First-principles data

According to r²SCAN, TlBC4N4 (I41/a) has a static dielectric constant ε_0 of 7.0.